DFT results

Within LDA, BiYSbO₄Br (space group I4/mmm) (remark: doubtful: it includes the strain energy of another functional's geometry) is found to have an YBi₂O₄Br–YSb₂O₄Br mixing energy (P4/mmm endmembers as reference) of -15.83 meV per atom.
Bi₃Y₂SbO₈Br₂ (space group I4mm) was studied in LDA (remark: doubtful: it includes the strain energy of another functional's geometry), where its YBi₂O₄Br–YSb₂O₄Br mixing energy (P4/mmm endmembers as reference) equals -7.051 meV per atom.